First-principles data

| formula | theory | remark | thermochemical threshold energy at 0 K [eV] |
|---|---|---|---|
| gas-phase dissociative ionization e⁻ + Si(OH)(OMe)3 → Si(OH)(OMe)2 + OCH3⁺ (rearranged) + 2 e⁻ | PBE0-D3(BJ)//ωB97X-D3(BJ) | not checked against measurements | 12.37 |